First-principles data

* wurtzite-kesterite silver zinc tin sulfide: r2SCAN+SOC heat of formation -0.51 eV/atom
* CGe3Si6 [Cm], -1.5% [001] uniaxial strain: HSE06 volume per atom 18.6 Å^3/atom